| compound | symmetry | case | functional | result |
|---|---|---|---|---|
| CsRbO | F-43m | -1.5% isotropic strain within the (001) plane | GW (G₀W₀@PBEsol) | calculated electronic band gap 2.8 eV |
| V2O5 | I4/mmm | at 8 gigapascals | DFT (PBEsol) | volume change -5.321 % |